DFT results

Calculations on GeSc2Se2Te2 (R-3m) (at 2 GPa) with PBE+D3(BJ) yield a N(E) within ~0.2 eV of EF of 0.828 states/eV per atom.
Calculations on SiSn (P63mc) with HSE06@PBE yield a calculated Eg (direct) of 0.609 eV.